Calculations on a neutral Zr vacancy (V<sub>Zr</sub>) in WTa<sub>2</sub>ZrC<sub>4</sub> in I-4m2, No. 119 (calculated in a cell of 32 atoms) with vdW-DF2 yield a near-Fermi-level density of states (DOS, window half-width ≈ 0.4 eV) of 0.272 states/eV per atom. With LDA, we obtain for TaHf<sub>2</sub>Se<sub>4</sub>Te<sub>2</sub> in C2/m, No. 12 a near-Fermi-level density of states (DOS, window half-width ≈ 0.2 eV) of 0.401 states/eV per atom. With PBEsol, we obtain for AgMg<sub>2</sub>Ca<sub>3</sub> in P4/mmm, No. 123 a near-Fermi-level density of states (DOS, window half-width ≈ 0.4 eV) of 0.778 states/eV per atom. With r2SCAN, we obtain for CaSr<sub>3</sub>Ge<sub>2</sub>O<sub>8</sub> in Amm2, No. 38 (remark: doubtful) a directionally averaged hole effective mass (harmonic mean) of 1.364 m₀.